HfNb2TiO8 (space group Pm) (at 2 GPa) was studied in PET-MAD-S 1.6 (machine-learned potential), where its atomic volume equals 11.6 A^3/atom.